Ca3PIBr2 [P4/mmm, #123]
functional: GGA-PBEsol
energy of formation: -1.8 eV per atom

In2AlGaSe6 [P1, #1]
functional: LDA
remark: doubtful: it includes the strain energy of another functional's geometry
energy of formation: -0.6 eV per atom

Cd2Zn2S3Se [R3m, #160]
functional: Stillinger-Weber (force field)
shear modulus (Hill average): 39.46 GPa
Young's modulus (Hill average): 99.84 GPa
elastic constant C11: 125.1 GPa
elastic constant C12: 44.17 GPa
elastic constant C13: 41.24 GPa
elastic constant C33: 133.8 GPa

Hf2ZrGa3Al6 [Fmmm], at 4 GPa
functional: rMS-RPBEl
density of states within about 0.4 eV of the Fermi level: 0.306 states/eV per atom

Zn2SeTe [Pmn21]
functional: GGA-PBEsol
remark: doubtful
mean electronic relative permittivity: 8.411
mean lattice thermal conductivity at 300 K: 10.26 W/(m K)
mean lattice thermal conductivity at 300 K with a single isotope of each element: 10.62 W/(m K)
long-wavelength refractive index (mean over directions): 2.900

HfAg2 [P4/nmm, #129], at 7.5 GPa
functional: r²SCAN
lattice constant a: 3.101 Å
lattice constant c: 11.13 Å
density: 12.23 g/cm³
mean distance to the nearest neighbour: 2.839 Å
shortest distance from Ag to its first shell of neighbours: 2.789 Å
longest distance from Ag to its first shell of neighbours: 3.451 Å

ScTi2InN [P4/mmm, #123]
functional: r²SCAN
remark: doubtful: the cell and its end members may not have kept one structure
energy of mixing from Ti3InN and Sc3InN in the Pm-3m structure: 29.42 meV/atom

Ca2PdSe [R-3m, #166]
functional: PBEsol on HSE06 bands + SOC
electron mobility at 300 K (mean over directions): 809.6 cm²/(V s)
electron mobility at 300 K (in the basal plane): 1044 cm²/(V s)
electron mobility at 300 K (along c): 340.4 cm²/(V s)